We ran DFT (r2SCAN) on Mo5Ta4 in I4/mmm and found that its plasma energy is 6.34 eV, its rms Fermi velocity ⟨v_F²⟩^(1/2) is 7.25 ×10⁵ m/s, its interconnect figure of merit ρλ is 9.21 ×10⁻¹⁶ Ω m², its ωp,min is 5.97 eV, its maximum plasma energy ħω_p is 7.03 eV and its figure of merit ρλ along the optimal transport axis is 7.34 ×10⁻¹⁶ Ω m². When Sc11Cu4Al9 in Cmmm is calculated with DFT (r2SCAN), the plasma energy is 2.73 eV, the rms Fermi velocity ⟨v_F²⟩^(1/2) is 3.00 ×10⁵ m/s, the interconnect figure of merit ρλ is 22.0 ×10⁻¹⁶ Ω m², the ωp,min is 1.76 eV, the maximum plasma energy ħω_p is 3.88 eV and the figure of merit ρλ along the optimal transport axis is 12.1 ×10⁻¹⁶ Ω m². We ran r2SCAN+rVV10 on YGa3Br6 in P21/c and found that its atomic volume is 30.8 A^3/atom. We ran DFT (r2SCAN) on Nb3Rh2V3 in R32 and found that its V quadrupolar coupling constant CQ (absolute value) is 1.09 MHz, its highest V NQR frequency is 0.235 MHz, its electric field gradient Vzz at Rh is -0.12 ×10²¹ V/m² and its quadrupole asymmetry parameter for rhodium is 0.00.